First-principles data

formula; symmetry; theory; result
Co4Pt23; P-31m, #162; DFT-r2SCAN; "crystal density 19.58 g/cm3; decomposition energy (negative if stable) 27 meV per atom; E_coh 5.61 eV/atom; N(E_F) 1.06 per eV per atom"
Ca2W3O8; Cm; r2SCAN+U; "crystal density 7.69 g/cm3; decomposition energy (negative if stable) 170 meV per atom"